{"compound": "Co5 Y4", "space_group": "C2/m", "method": "PBE", "volume [Å³/atom]": 19}
{"compound": "Be4 Ru1 Sc1", "space_group": "P6̄m2", "system": "treated as non-magnetic", "method": "r2SCAN", "formation energy [eV/atom]": -0.2}
{"compound": "Mg1 O4 Ti2", "space_group": "Fd3̄m", "method": "r2SCAN", "remark": "the magnetic order is undecided", "largest atomic moment [μB]": 0.65}
{"compound": "Li2 S3 Zr1", "space_group": "C2/m", "method": "r2SCAN", "formation energy [eV/atom]": -1.7}
{"compound": "Li1 Mo1 O2", "space_group": "Pmmn", "method": "r2SCAN+U", "net magnetic moment [μB/atom]": 0.0}
{"compound": "Eu2 Ir3 Pt1 Si4", "space_group": "P4̄m2", "method": "PBE", "calculated band gap [eV]": 0.0}
{"compound": "Fe1 Mn1 O3", "space_group": "Cc", "system": "transition: Néel", "method": "r2SCAN+U fit to orders", "Curie-Weiss temperature by the fit to orders [K]": -687, "magnon bandwidth by the fit to orders [meV]": 88, "magnon speed by the fit to orders [km/s]": 9.0}
{"compound": "La1 Se4 Tl1", "space_group": "P4/nbm", "method": "HSE06", "calculated least direct gap [eV]": 2.06}